First-principles data

Ga-Zn-O in the amorphous phase (Ga:Zn at. ratio 1:5), 12 Ga atoms, no defects, quench #2 by LAK on r²SCAN geometries (remark: such values missed their lab check; a learned potential made the glass) => avg. ⁷¹Ga QCC magnitude (C_Q, all sites) 17.9 MHz
Ti-doped monoclinic Hf0.5Zr0.5O2 (P21/c) with 6.25% of cation sites substituted, in-plane lattice fixed to the polar phase's (111) plane at +2% biaxial strain, most stable orientation of this phase, one Hf15Zr15Ti2O64 special quasirandom structure by r²SCAN+rVV10 (remark: not checked against measurements) => pseudocubic short-axis length 4.936 Å, pseudocubic lattice parameter b_pc, with a_pc ≤ b_pc ≤ c_pc 5.103 Å, long-axis lattice parameter of the pseudocubic cell 5.301 Å
Σ51 (117)[1-10] symmetric tilt grain boundary in diamond-cubic C by DFT (r2SCAN) (remark: from thin grains and few k-points, so it can be tenths of an eV off; a lower structure may exist; the cell has a built-in field) => highest occupied eigenvalue relative to the bulk VBM -0.38 eV, E_LUL − E_CBM,bulk -0.70 eV
amorphous SiO2 with 4.1 OH/nm², reaction [CHO2]* + MoO2Cl2 → Cl* + [CHO2]MoO2Cl at a full inhibitor layer of HCOOH (bound by HCOOH + OH* → CHO2* + H2O; 4.1 per nm²), surface cell area 1.45 nm² by r²SCAN+rVV10 (remark: an unconfirmed saddle; one patch of a glass that a learned potential made; the slab has a lower form) => Bader atomic charge of the Si atom taking part in the reaction, at the transition state 3.29 e, Bader atomic charge of the O atom taking part in the reaction, at the transition state -1.35 e, Bader atomic charge of the Mo atom taking part in the reaction, at the transition state 2.55 e, Bader atomic charge of the Cl atom taking part in the reaction, at the transition state -0.59 e
pair of neutral Ti and Bi atoms in vacuum, lowest electronic state found, head-on collision, vs. center-of-mass energy by scalar-relativistic LDA (remark: not checked against measurements) => distance of closest approach r_0 at E = 300 eV 0.898 Å, distance of closest approach r_0 at E = 1000 eV 0.653 Å, distance of closest approach r_0 at E = 3000 eV 0.4653 Å
a-Si3N4 surface bearing 4.3 NH2 groups and 4.3 NH groups per nm², reaction C2H2N3* + H2 → triazole + H* at a full inhibitor layer of 1,2,4-triazole (bound by triazole + NH2* → C2H2N3* + NH3; 3.4 per nm²), 1.16 nm² supercell, gas pressure 10 Pa by transition-state theory on ωB97M-V//r²SCAN+rVV10 (remark: r2SCAN+rVV10 missed its lab check on layers' densities and losses; its edge-sharing tetrahedra may be unusually reactive; one patch of a glass that a learned potential made; the loss may only thin the layer; the slab has a lower form) => log10 of the net rate per site in s⁻¹ at 150 °C, ignoring competing reactions -33.4, log10 of the net rate per site in s⁻¹ at 250 °C, ignoring competing reactions -26.1, log10 of the net rate per site in s⁻¹ at 350 °C, ignoring competing reactions -21.2, log10 of the net rate per site in s⁻¹ at 450 °C, ignoring competing reactions -17.7
Cl substituting for Al at the Al3Sc(111)/N-terminated WC-type TaN(0001) coincidence interface, most compressed Al site substituted (one solute per 0.87 nm²), 1:4 commensurate cells, misorientation 0°, TaN strains -1.6% and -1.6% by DFT (r2SCAN) (remark: not checked against measurements; an idealized interface, with no sites tried inside the TaN) => E_seg relative to a substitutional site in bulk Al3Sc (negative if bound) -1.06 eV
4H-SiC in P63mc, No. 186, Ba substitutional on Si (Ba(Si)), Wyckoff 2a site, 4-fold coordinated by C, mean neighbour distance 1.88 Å by r²SCAN with HSE06 band edges => zero-phonon line (ZPL) for hole capture at q = -1 1.66 eV, structural relaxation energy after a defect of charge -1 captures a hole 0.27 eV, ⟨ħω⟩ (h⁺ capture, initial q = -1) 81 meV, classical barrier for nonradiative hole capture in charge state -1 1.82 eV, emission linewidth at 300 K for hole capture by the -1 charge state 0.36 eV
the reaction CH3C(O)O* → CH2C(O)O* + H* on Ir(111) precovered with 9.7 O per nm², 1.03 nm² cell by RPBE//rev-vdW-DF2 (remark: the layer rearranges into a higher form than its reference, and a lower one may exist; the barrier may be too high, as the path starts above the reactants' lowest state; the search may have missed a lower arrangement of the layer) => transition-state energy relative to the adsorbed reactant 2.23 eV, reverse barrier referenced to the products adsorbed separately 0.44 eV
diamond cubic Si, migration of the Fe interstitial, path: the lowest for long-range travel, charge 0 by hybrid DFT (HSE06) => E_mig 0.72 eV
wurtzite CdS, Ni substitutional on Cd (Ni(Cd)), each chemical potential set to the energy per atom of the pure element by hybrid DFT (HSE06) (remark: a hybrid suits this metal reservoir poorly; not checked against measurements) => ΔH_f (E_F = E_VBM + E_g/2) 0.43 eV, most stable charge state with the Fermi level at midgap 0.00 e, formation energy in the 0 charge state with the Fermi level at the valence band maximum 0.43 eV
gas-phase formation of CuH and SiH3SiH2Cl from CuCl and Si2H6 via ligand exchange by transition-state theory with Eckart tunneling on PW6B95-D3(BJ)//ωB97X-D3(BJ) (remark: not checked against measurements) => log₁₀ of the rate coefficient in cm³ molecule⁻¹ s⁻¹ at 100 °C in the high-pressure limit -14.7, log₁₀ of the rate coefficient in cm³ molecule⁻¹ s⁻¹ at 200 °C in the high-pressure limit -14.2, log₁₀ of the rate coefficient in cm³ molecule⁻¹ s⁻¹ at 300 °C in the high-pressure limit -14.0, log₁₀ of the rate coefficient in cm³ molecule⁻¹ s⁻¹ at 400 °C in the high-pressure limit -13.8
the reaction cyclo[CH(SiI3)CHCHCHCH]* → (Cp)* + SiI3* on Si-terminated CoSi2(111) by r²SCAN+rVV10//rev-vdW-DF2 (remark: not checked against measurements) => reaction energy with each species adsorbed separately -0.98 eV
ordered Ga0.125Al0.875N in Cm, No. 8, Ta substitutional on Ga (Ta(Ga)), ordered phase of the alloy by r²SCAN with HSE06 band edges (remark: spin-orbit coupling matters here, and is left out; less sure for a partly filled d or f shell; the host's gap may be too narrow) => double donor level (2+/+) above E_v 3.40 eV, double donor level (2+/+) below E_c 1.83 eV, donor level (+/0) above E_v 4.08 eV, donor level (+/0) below E_c 1.15 eV, acceptor level (0/-) above E_v 5.09 eV, acceptor level (0/-) below E_c 0.14 eV
gaseous HfF4(OMe2), name: (dimethyl ether)tetrafluorohafnium by ωB97M-V//ωB97X-D3(BJ) (remark: not checked against measurements; the ion is at best metastable; a dipole-bound anion wouldn't show in this basis) => adiabatic electron affinity -0.34 eV
tetragonal (P42/nmc) ZrO2 with S on 3.12% of the anion sites, supercell of Zr32O62S2, σ_ij = 0 for all components by DFT (r2SCAN) (remark: not checked against measurements; the tetragonal cell is distorted, and is tetragonal only on average) => ⟨ε_∞⟩ 5.20